- W2V2S5Te3 (space group P3m1), neutral Te vacancy (site 2 of 3), 36-atom cell: rVV10 mean density of states in a window of roughly ±0.4 eV centred on EF 0.396 states/eV per atom, spin polarisation in the vicinity of the Fermi level -21.43 %, total magnetic moment per cell 4.776 μB, largest local magnetic moment (spin contribution) 0.815 μB
- SnGe3Si (space group Cm), neutral Ge-on-Si antisite (site 2 of 2), 30-atom cell: HSE06 hybrid DFT mean density of states in a window of roughly ±0.4 eV centred on EF 0.025 states/eV per atom
- Ti4BN2 (space group Cmcm): OFR2 mean density of states in a window of roughly ±0.4 eV centred on EF 0.466 states/eV per atom
- CaPdPtAu4 (space group I-4m2): DFT-LDA mean density of states in a window of roughly ±0.4 eV centred on EF 0.429 states/eV per atom
- V5Cr (space group P6_3/mmc), neutral vanadium-site vacancy (v_V) (12-fold site), 36-site supercell: DFT (PBEsol) mean density of states in a window of roughly ±0.4 eV centred on EF 0.899 states/eV per atom
- Y2Sn3Sb (space group I41/amd): DFT-LDA mean density of states in a window of roughly ±0.4 eV centred on EF 0.377 states/eV per atom
- Rh5Co7 (space group P3m1), silver on the rhodium site (AgRh) (site 4 of 5), Ag doping level: 20%: BLYP mean density of states in a window of roughly ±0.4 eV centred on EF 1.206 states/eV per atom, spin polarisation in the vicinity of the Fermi level -19.26 %, total magnetic moment per cell 13.02 μB, largest local magnetic moment (spin contribution) 1.802 μB
- Co3Ni4Al7 (space group Pm), neutral carbon interstitial (C_i), 28-site supercell: DFT-LDA mean density of states in a window of roughly ±0.4 eV centred on EF 0.490 states/eV per atom
- W5MoAlNi (space group Pmm2): r2SCAN meta-GGA mean density of states in a window of roughly ±0.4 eV centred on EF 0.615 states/eV per atom, arithmetic mean of the Voigt and Reuss shear moduli 145.7 GPa, Hill-averaged Young's modulus 371.8 GPa, formation energy referenced to the P-4m2 phases of W5MoAl2 and W5MoNi2 1.435 meV per atom, νH 0.276, longitudinal sound velocity vl (polycrystalline) 5.552 km/s
- Sc12GaAl3 (space group P4/mmm): r2SCAN meta-GGA mean density of states in a window of roughly ±0.4 eV centred on EF 1.294 states/eV per atom
- La9AlSn2 (space group P4/mmm), arsenic on the tin site (AsSn), 1 out of 4: DFT (PBEsol) mean density of states in a window of roughly ±0.4 eV centred on EF 1.156 states/eV per atom
- La3Ru2 (space group R-3c), neutral lanthanum-site vacancy (VLa), 30-site supercell: r2SCAN+SOC mean density of states in a window of roughly ±0.4 eV centred on EF 0.666 states/eV per atom
- 2H-niobium diselenide (space group P6_3/mmc), tungsten on the niobium site (WNb), 1 out of 8: r2SCAN+rVV10 mean density of states in a window of roughly ±0.4 eV centred on EF 0.607 states/eV per atom
- Au2Ag2GaSn7 (space group Cm), close dopant pair: HSE06 hybrid DFT mean density of states in a window of roughly ±0.4 eV centred on EF 0.361 states/eV per atom
- BaNb6AgO9 (space group Cm), close dopant pair: DFT (PBEsol) mean density of states in a window of roughly ±0.4 eV centred on EF 0.266 states/eV per atom
- Y2Sc2CdIn11 (space group Cm), close dopant pair: HSE06 hybrid DFT mean density of states in a window of roughly ±0.4 eV centred on EF 0.365 states/eV per atom